Compound & Space group & System & Theory & Remark & Surface energy γ [J/m^2] \\
\hline
Zr3Ni4Si2 (10-10) & P-62m, hexagonal & 5.4 Å thick film & HSE & doubtful: it includes the strain energy of another functional's geometry & 2.39 \\
SrHg3 & P63/mmc & (0001) surface, 7.6 Å film & r²SCAN & - & 0.53 \\
B11 TiAu (100) & - & 6.6 Å thick film & PET-OMat-S (machine-learned potential) & - & 1.72 \\
YZrBi (100) & I4/mmm, tetragonal & 8.5 Å thick film & r2SCAN+SOC & doubtful: it includes the strain energy of another functional's geometry & 1.28 \\
V2WB6 & P6/mmm & (10-10) surface, 18.1 Å film & DFT-LDA & doubtful: it includes the strain energy of another functional's geometry & 3.23 \\
BaMnFeP2 (100) & I-4m2, tetragonal & 3.8 Å thick film & MACE-MPA-0 (machine-learned potential) & - & 1.20 \\
WRh2 (001) & I4_1/amd, tetragonal & 5.7 Å thick film & PET-MAD-S 1.6 (machine-learned potential) & - & 3.74 \\
Ta2Pd (110) & Fmmm, orthorhombic & 13.8 Å thick film & HSE12 & doubtful: it includes the strain energy of another functional's geometry & 2.62 \\